Computed values

LiSiB (F-43m), temperature: 300, carriers: electrons, doping: 19 by AMSET in r²SCAN -> electron mobility at 300 K (AMSET) 1287 cm2/V·s, Seebeck coefficient calculated with AMSET at 300 K and an electron concentration of 10¹⁹ cm⁻³ -255 μV/K, maximum n-type power factor at 300 K (AMSET) 45.4 μW/(cm K²)